Calculated properties

HfO2 (space group Pca21), Mg on Hf's site next to Sc on Hf's site, charge 0, spin 1/2, about C1 symmetry, nucleus: O with 3 Hf at 2.05 to 2.26 Å, 2.48 Å from the atom with the most spin by DFT-HSE06 (remark: a lower, rearranged state exists; the electron may be partly the host's own) -> isotropic hyperfine parameter a for ¹⁷O -24.1 MHz, ¹⁷O dipolar hyperfine coupling T (A∥ = a_iso + 2T) -21.9 MHz, site spin magnetisation (Voronoi-cell integration) 0.127 electrons, PAW-sphere s spin population of the atom 0.004 electrons, site-projected net spin of p character (PAW sphere) 0.114 electrons
monoclinic zirconium oxide (space group #14), pair made of a substitutional Si impurity at the Zr site and a substitutional F impurity at the O site (Si_Zr–F_O), charge 0, spin 1/2, on the O site with 4 Zr at a mean 2.21 Å, about C1 symmetry, nucleus: O with 3 Zr at 2.07 to 2.15 Å, 2.85 Å from the atom with the most spin by r²SCAN on HSE06 geometries (remark: this charge is never the stable one; in a test radical the isotropic part was over 25% off the all-electron value) -> isotropic hyperfine parameter a for ¹⁷O -28.2 MHz, ¹⁷O dipolar hyperfine coupling T (A∥ = a_iso + 2T) -2.64 MHz
α-quartz silicon(IV) oxide, pair made of the Na interstitial and a substitutional Mg impurity at the Si site (Naᵢ–Mg_Si), charge 0, spin 1/2, about C1 symmetry, nucleus: O with 1 Si at 1.61 Å, 1 Mg at 1.92 Å and 1 Na at 2.43 Å, 2.34 Å from the atom with the most spin by DFT-HSE06 -> isotropic hyperfine parameter a for ¹⁷O -51.0 MHz, ¹⁷O dipolar hyperfine coupling T (A∥ = a_iso + 2T) -69.3 MHz, ¹⁷O quadrupole coupling constant -6.44 MHz, EFG asymmetry parameter η 0.82, site spin magnetisation (Voronoi-cell integration) 0.430 electrons, PAW-sphere s spin population of the atom 0.009 electrons
alpha-aluminium oxide (space group #167), substitutional Rh impurity at the Al site (Rh_Al), charge +1, spin 1/2, about C1 symmetry, nucleus: O with 3 Al at 1.89 to 2.05 Å and 1 Rh at 1.98 Å, 1.98 Å from the atom with the most spin, mean of 2 alike by r²SCAN on HSE06 geometries (remark: in a test radical the isotropic part was over 25% off the all-electron value) -> isotropic hyperfine parameter a for ¹⁷O -3.03 MHz, ¹⁷O dipolar hyperfine coupling T (A∥ = a_iso + 2T) -5.06 MHz
ordered Hf₀.₅Zr₀.₅O₂ (space group #7), pair made of a substitutional Si impurity at the Hf site and a substitutional N impurity at the O site (Si_Hf–N_O), polar orthorhombic phase, Hf and Zr in alternate (001) planes, charge 0, spin 1/2, on the O site with 2 Hf and 1 Zr at a mean 2.11 Å, about C1 symmetry, nucleus: O with 2 Zr at 2.11 to 2.34 Å and 2 Hf at 2.15 to 2.22 Å, 2.9 Å from the atom with the most spin by r²SCAN on HSE06 geometries (remark: this charge is never the stable one; in a test radical the isotropic part was over 25% off the all-electron value) -> isotropic hyperfine parameter a for ¹⁷O -7.41 MHz, ¹⁷O dipolar hyperfine coupling T (A∥ = a_iso + 2T) -3.11 MHz
zircon-type ZrSiO₄, Zr vacancy (V_Zr), charge -1, spin 1/2, about C1 symmetry, nucleus: O with 1 Si at 1.63 Å and 2 Zr at 2.13 to 2.34 Å, 2.76 Å from the atom with the most spin by r²SCAN on HSE06 geometries (remark: this charge is never the stable one; the state is in doubt; in a test radical the isotropic part was over 25% off the all-electron value) -> isotropic hyperfine parameter a for ¹⁷O -8.08 MHz, ¹⁷O dipolar hyperfine coupling T (A∥ = a_iso + 2T) -7.17 MHz
α-quartz germanium oxide, pair made of a substitutional Hf impurity at the Ge site and a substitutional F impurity at the O site (Hf_Ge–F_O), charge 0, spin 1/2, about C1 symmetry, nucleus: O with 2 Ge at 1.74 to 1.77 Å, 1.77 Å from the atom with the most spin, the lower in isotropic coupling's size of 2 such by DFT-HSE06 (remark: this charge is never the stable one) -> isotropic hyperfine parameter a for ¹⁷O -61.9 MHz, ¹⁷O dipolar hyperfine coupling T (A∥ = a_iso + 2T) -10.7 MHz, ¹⁷O quadrupole coupling constant -7.77 MHz, EFG asymmetry parameter η 0.43, site spin magnetisation (Voronoi-cell integration) 0.064 electrons, PAW-sphere s spin population of the atom 0.007 electrons
monoclinic gallia, pair made of a substitutional N impurity at the O site and a substitutional Fe impurity at the Ga site (N_O–Fe_Ga), charge +1, spin 5/2, on the Ga site with 6 O at a mean 2.00 Å and the O site with 3 Ga at a mean 1.87 Å, about Cs symmetry, nucleus: O with 3 Ga at 1.87 to 2.09 Å and 1 Fe at 2.01 Å, 2.01 Å from the atom with the most spin by DFT-HSE06 -> isotropic hyperfine parameter a for ¹⁷O -10.7 MHz, ¹⁷O dipolar hyperfine coupling T (A∥ = a_iso + 2T) -3.21 MHz, ¹⁷O quadrupole coupling constant -2.59 MHz, EFG asymmetry parameter η 0.19, site spin magnetisation (Voronoi-cell integration) 0.104 electrons, PAW-sphere s spin population of the atom 0.007 electrons
c-boron nitride, pair made of a substitutional O impurity at the N site and a substitutional C impurity at the N site (O_N–C_N), charge +1, spin 1/2, about C1 symmetry, nucleus: O with 4 B at 1.61 to 1.67 Å, part of the defect, 2.58 Å from the atom with the most spin by DFT-HSE06 -> isotropic hyperfine parameter a for ¹⁷O 0.94 MHz, ¹⁷O dipolar hyperfine coupling T (A∥ = a_iso + 2T) -0.37 MHz, ¹⁷O quadrupole coupling constant 0.88 MHz, EFG asymmetry parameter η 0.33, site spin magnetisation (Voronoi-cell integration) 0.001 electrons, site-projected net spin of p character (PAW sphere) 0.001 electrons
rutile titanium(IV) oxide, substitutional Pd impurity at the Ti site (Pd_Ti), charge +2, spin 1, about Cs symmetry, nucleus: O with 3 Ti at 1.91 to 2.04 Å, 2.76 Å from the atom with the most spin, mean of 4 alike by r²SCAN on HSE06 geometries (remark: a lower, rearranged state exists; in a test radical the isotropic part was over 25% off the all-electron value) -> isotropic hyperfine parameter a for ¹⁷O -2.17 MHz, ¹⁷O dipolar hyperfine coupling T (A∥ = a_iso + 2T) -2.52 MHz